Simulation summary

Calculations on Au3GaAl8 (Pm-3m) with revTPSS yield a net spin moment of 0.00 Bohr magnetons per atom.
Calculations on Ta$_{6}$SnC$_{5}$ (#194) with DFT (r2SCAN) yield a V/N of 12.6 Å³ per atom.
Calculations on Co2TaGa (Fm-3m) with DFT (r2SCAN) yield a maximum atomic magnetic moment μ$_{max}$ of 1.16 μB, a magnetisation μ$_{0M}$ of 0.45 T, an unsigned degree of spin polarisation at E$_{F}$ of 100 % and an energetic preference for ferromagnetism over the lowest-lying alternative ordering of 131 meV per magnetic atom.
Calculations on YGaS$_{2}$ (#166) with DFT (r2SCAN) yield a r2SCAN electronic dielectric constant of 7.38.
With DFT (LDA), we obtain for MgPd (Pnma) a net spin moment of 0.00 Bohr magnetons per atom.
Calculations on the ScPd$_{6}$Sn (101) surface (#123) with DFT (r2SCAN) yield an E$_{vac}$ − E$_{F}$ of 4.18 eV.
With DFT (r2SCAN), we obtain for CaLaLuO$_{2}$F$_{4}$ (#156) a net spin moment of 0.00 Bohr magnetons per atom.
With DFT (r2SCAN), we obtain for Ti$_{6}$GeSi (#81) a rigidity modulus of 70 GPa and a modulus of elasticity of 178 GPa.
Calculations on V$_{2}$Sb (#139) with DFT (r2SCAN) yield a maximum atomic magnetic moment μ$_{max}$ of 1.82 μB, a magnetisation μ$_{0M}$ of 0.00 T and an unsigned degree of spin polarisation at E$_{F}$ of 0.00 %.
With r2SCAN+rVV10, we obtain for K$_{7}$In$_{7}$Al$_{2}$S$_{16}$ (#1) a density ρ of 3.19 g/cc, an energy relative to competing phases of 18 meV atom⁻¹ and a cohesive energy of 3.73 eV per atom.
With DFT (PBEsol), we obtain for RbTi$_{3}$N$_{4}$ (#166) a V/N of 11.3 Å³ per atom.
Calculations on LiBiCl$_{4}$ (#14) with DFT (r2SCAN) yield a formation energy per atom of -1.46 eV per atom.
Calculations on the (100) surface of CsPrBr4 (P4/nbm) (against: GaAs) with band alignment (HSE06, as a correction to r2SCAN+rVV10) (remark: about 1.3 eV less on a face of like energy; 4f levels left out) yield a HSE06 valence band offset (hole barrier) from GaAs at the most stable surface of 2.65 eV.
With DFT (r2SCAN), we obtain for the Nb$_{4}$Fe$_{5}$Ni$_{2}$Si (112) surface (#12) a surface formation energy of 2.68 J/m2.
Calculations on LiMg4Zn2AlO8 (I4/mmm) with r2SCAN+rVV10 yield a rigidity modulus of 114 GPa and a modulus of elasticity of 282 GPa.
With DFT (r2SCAN), we obtain for BeB$_{6}$C (#12) a calculated VBM–CBM gap of 0.91 eV.